Computed values

## initially bare bixbyite In2O3(111), after replacing 6.8 O per nm² by 2 F each, 1.78 nm² cell
r²SCAN+rVV10 results
remark: a rebuilt layer, which a real surface needn't reach; from a provisional projection
mean F-In ICOHP for added fluorine bonded to 2 In: -3.38 eV
avg. F-In bond order from ICOBI, added F on 2 In: 0.33